We ran DD-PBE0 on HSE06 geometries on the B_Ga-Fe_Ga complex in gallium nitride (GaN) (charge +1, spin 3, about C1 symmetry, nucleus: Fe with 4 N at 1.94 to 2.06 Å, part of the defect and with the most spin) (remark: transition-metal guests' couplings missed their lab check; a state with opposed spins is lower; not HSE06's ground state; the orbital term is left out, and may be large) and found that its ⁵⁷Fe isotropic HFC constant is -12.1 MHz and its ⁵⁷Fe dipolar hyperfine parameter A_dip (A∥ = A_iso + 2A_dip) is -0.15 MHz.